Task: estimate the DFT (LDA) result for Ta3Nb2 [C2/m].
Answer: electronic DOS in a window of about ±0.2 eV centered on the Fermi energy 1.327 states/eV per atom

Q: What does DFT-PBE give for a neutral Sc vacancy in ScInN2 [R-3m] (32-atom cell, from the pure elements)?
A: The formation energy E_f is 8.87 eV.

Q: What does DFT-PBE give for the (11-20) surface of AgCuZn3 [P3m1, No. 156] (slab thickness = 8.5 Å)?
A: The mean nearest-neighbour distance is 2.545 Å, the distance between the top and bottom atomic planes of the slab is 6.488 Å and the shortest interatomic distance d_min is 2.489 Å.

Q: What does PBE+D3 give for an As substitutional on S in BiCl2CuS [Cmcm, No. 63] (sublattice concentration 1/6) (remark: doubtful: it includes the strain energy of another functional's geometry)?
A: The energy of substitution is 1.67 eV.

Q: What does rVV10 give for ordered Sn0.25Ge0.75Te0.125S0.125Se0.75 [Cm, No. 8]?
A: The mean atomic volume is 26.4 Å³/atom.

Q: What does DFT-PBEsol give for a neutral Y-on-La antisite defect in LaYO3 (lanthanum yttrium oxide) [P3m1, No. 156] (+2% biaxial strain in the (0001) plane, 30-atom supercell)?
A: The mean outward displacement of first-shell atoms from the defect site is -0.121 Å and the max. displacement of host atoms is 0.248 Å.

Q: What does RPBE give for Mg2HgZnTe4 [R3m] (remark: doubtful: it includes the strain energy of another functional's geometry)?
A: The formation enthalpy is -0.60 eV atom⁻¹.

Q: What does DFT-PBEsol give for the (1 0 0) surface of CoNiSi4 [Pmmn, No. 59] (slab thickness = 5.7 Å)?
A: The vacuum work function is 4.98 eV.

Q: What does PBE+D3(BJ) give for an ultrathin sheet of stage-2 C12Li (layer count 1)?
A: The mean nearest-neighbour distance is 1.501 Å, the separation of the outermost nuclei along the surface normal is 3.708 Å and the lattice parameter a is 4.292 Å.

Q: What does DFT-r2SCAN give for beta-silicon nitride?
A: The lattice parameter a is 7.604 Å and the c is 2.903 Å.
Experiment gives Si3N4 (P63/m) a = 7.608, c = 2.911 Å (β).

Task: estimate the PET-MAD-S 1.6 (machine-learned potential) result for an As substitutional on Se (site 4 of 4) in NbSe4W [P-3m1, No. 164] (sublattice concentration 1/24) (remark: doubtful: it includes the strain energy of another functional's geometry).
Answer: energy of substitution 1.48 eV

Task: estimate the DFT-PBEsol result for ordered PbHf0.5Zr0.5O3 [P4/mmm, No. 123].
Answer: G_H 87.46 GPa, Hill-averaged Young's modulus 225.0 GPa, C11 286.5 GPa, C12 148.4 GPa, C13 92.23 GPa and C33 342.7 GPa

Q: What does DFT-r2SCAN give for the (1 0 1) surface of Bi2O2S (bismuth oxysulfide) [I4/mmm, No. 139] (slab thickness = 11.1 Å)?
A: The ionization potential (IP) is 5.00 eV.

Task: estimate the r2SCAN+rVV10 result for ordered Zr0.25Ti0.75O2 [Cmmm, No. 65] (remark: doubtful: it includes the strain energy of another functional's geometry).
Answer: formation enthalpy -3.47 eV atom⁻¹

Task: estimate the PBE+D3(BJ) result for a sheet of Ga2TeSe [P3m1] (3 layers) (remark: doubtful).
Answer: ionization potential (IP) 4.47 eV

Q: What does DFT (LDA) give for the (111) surface of IrSn2 [Fm-3m] (14.7 Å film) (remark: doubtful: it includes the strain energy of another functional's geometry)?
A: The surface formation energy is 0.96 J m-2.

Q: What does DFT-PBE give for the (10-10) surface of wurtzite cadmium telluride (slab thickness = 16.2 Å)?
A: The E_vac − E_CBM is 4.23 eV.
When CdTe (zinc blende, F-43m) is measured, the electron affinity is 4.3 eV.

Q: What does rev-vdW-DF2 give for an ultrathin sheet of CdI2-type hafnium disulfide (N = 2 layers)?
A: The cleavage energy E_cl is 0.36 J m-2.

Task: estimate the PBE+D3(BJ) result for Ge substituting for As in As [Cmce] (1 in 24).
Answer: energy of substitution 0.40 eV

Q: What does PBE+D3(BJ) give for a neutral Se-on-Te antisite defect (site 1 of 3) in NbSeTe [Cm, No. 8] (supercell of 27 atoms)?
A: The electronic DOS in a window of about ±0.4 eV centered on the Fermi energy is 0.429 states/eV per atom.

Q: What does DFT-PBE give for a sheet of Ge2TeSSe2?
A: The electronic DOS in a window of about ±0.4 eV centered on the Fermi energy is 0.365 states/eV per atom.

Task: estimate the rev-vdW-DF2 result for the (0 1 0) surface of B2FeNi [P21/m, No. 11] (slab thickness = 6.0 Å).
Answer: vacuum work function 5.57 eV

Task: estimate the DFT-PBEsol result for the neutral Cl vacancy in Cl2CrH12IN4 [C2/m, No. 12] (40-atom supercell, referenced to the pure elements).
Answer: formation energy E_f 2.92 eV

Task: estimate the DFT (LDA) result for an ultrathin sheet of VS2 (vanadium disulfide) [P-3m1, No. 164] (N = 2 layers).
Answer: cleavage energy E_cl 0.32 J m-2

Q: What does DFT (LDA) give for the (11-20) surface of AuNiSn2 [P-3m1, No. 164] (slab thickness = 8.4 Å) (remark: doubtful: it includes the strain energy of another functional's geometry)?
A: The surface formation energy is 1.19 J m-2.

Task: estimate the DFT-PBE result for the (11-20) surface of delafossite AlAuO2 [R-3m, No. 166] (slab thickness = 4.3 Å).
Answer: calculated E_g 0.86 eV

Q: What does DFT-PBEsol give for the (1 0 0) surface of AgCuS (silver copper sulfide) [Cmcm, No. 63] (slab thickness = 3.9 Å)?
A: The E_vac − E_CBM is 3.02 eV.

Q: What does SevenNet-l3i5 (machine-learned potential) give for the (1 1 0) surface of B19 AuTi [Pmma, No. 51] (slab thickness = 3.6 Å)?
A: The surface formation energy is 1.36 J m-2.

Q: What does DFT-PBE give for B4N3P [Pm-3m, No. 221]?
A: The formation enthalpy is 1.14 eV atom⁻¹.

Task: estimate the DFT-PBE result for the (1 0 0) surface of ordered CdS0.6Te0.4 [I-4m2, No. 119] (slab thickness = 4.4 Å).
Answer: ionization potential (IP) 5.25 eV

Task: estimate the DFT-PBEsol result for O4TiW [Pmma, No. 51].
Answer: mean atomic volume 11.2 Å³/atom

Task: estimate the DFT-PBE result for Ni3Sn [Pmmn].
Answer: lattice parameter a 4.276 Å, unit-cell parameter b 5.344 Å, c 4.552 Å, density 9.410 g cm⁻³, mean nearest-neighbour distance 2.563 Å and shortest interatomic distance d_min 2.542 Å